Ca(BF₄)₂ (C2/c) | r2SCAN | average Bader volume of Ca 11.6 Å3 | average Bader volume of B 1.0 Å3 | average Bader volume of F 15.3 Å3
Zr3Mn2Ga (P4/mmm) | r2SCAN (remark: metallic, and in good metals electrons carry most of the heat) | K/μ 1.79 | longitudinal elastic wave velocity (v_l) 4.97 km/s | sound velocity v_T (shear mode) 2.81 km/s | v_m 3.13 km/s | θ_Debye 350 K | lower limit of lattice thermal conductivity 0.83 W/(m·K)
Y₂PdPt₃Si₄ (P4̄m2) | r2SCAN | real part ε_1 of the complex permittivity for 633 nm light -3.1 | ε_2 at 633 nm 10
WMo₂ (I4/mmm) | r2SCAN | density of states at the Fermi level with spin-orbit coupling 0.49 per eV per atom
IrO(Se2O5)(SeO3) (Cc) | HSE06 | calculated smallest direct gap 1.05 eV
Sr₂Ir₂Zn (Immm) | r2SCAN | calculated bandgap energy 0.00 eV
Li₄InTaO₆ (C2) | r2SCAN | E_above_hull 47 meV per atom | cohesive energy E_c 5.22 eV per atom | crystal density 5.84 g/cm³ | heat of formation with spin-orbit effects included -2.409 eV per atom
SrWN₃ (C2/m) | r2SCAN | E_above_hull 71 meV per atom | cohesive energy E_c 5.63 eV per atom | crystal density 6.86 g/cm³ | heat of formation with spin-orbit effects included -0.793 eV per atom
Cs9Tl4O3 (I23) | r2SCAN | net magnetization 0.06 μB per atom
Ti₆CrGa₅ (Immm) | r2SCAN | mean local plus induced spin moment per Cr atom 1.66 Bohr magnetons
ZnS₂O₆F₂ (P3̄) | r²SCAN+rVV10 | m_h (∥ ab) 2.5 mₑ
MgIn₂VF₆ (Fm3̄m) | r²SCAN+U | nearest-neighbour bond length d(Mg–F) 2.01 angstrom | nearest-neighbour bond length d(V–F) 2.11 angstrom | nearest-neighbour bond length d(In–F) 2.92 angstrom